Calculated properties

dangling bond on a Ge atom back-bonded to three O atoms near the interface between nitrided GeO₂ and Ge(001), 5.1 Å into the amorphous GeO2 from interface 1, total charge 0, reaction: Ge• + HCl → Ge-Cl + H by r2SCAN+rVV10 (remark: one path at one site in one model; the released atom ends up bonded, not free; not checked against measurements) => forward barrier 0.86 eV, reverse barrier 1.08 eV, reaction energy (final less initial state) -0.22 eV
an O vacancy near the interface of SiO2 on Si(110), 0.7 Å into the amorphous SiO2 from interface 1, total charge 0, reaction: Si-Si + H2 → Si-H + H-Si by DFT (r2SCAN) (remark: one path at one site in one model; may include a change elsewhere in the stack; not checked against measurements) => forward barrier 1.52 eV, reverse barrier 2.36 eV, reaction energy (final less initial state) -0.84 eV
a Si dangling bond (backed by three O) near the interface of SiO2 on the polar faces of 4H-SiC, 4.6 Å into the amorphous SiO2 from interface 1, the Si face, (0001), of 4H-SiC against SiO2, total charge 0, reaction: Si-H + H2S → Si-SH + H2 by r2SCAN+rVV10 (remark: one path at one site in one model; an end point may not be fully relaxed; not checked against measurements) => forward barrier 1.99 eV
O vacancy near the interface of SiO₂ on Si₀.₇₅Ge₀.₂₅(001) strained to Si, 5.7 Å into the amorphous SiO2 from interface 1, total charge 0, reaction: Si-Si + HCl → Si-Cl + H-Si by RPBE (remark: one path at one site in one model; an end point may not be fully relaxed; may include a change elsewhere in the stack; more than one step, with one saddle converged; the reactants have a lower arrangement; not checked against measurements) => forward barrier 1.49 eV